| compound | method | remark | reaction energy (each species adsorbed separately) [eV] |
|---|---|---|---|
| the reaction CH2NC* → CH2* + CN* on Ni-terminated δ-Ni2Si(100) (axes b < a < c) | r²SCAN+rVV10//rev-vdW-DF2 | not checked against measurements | -0.47 |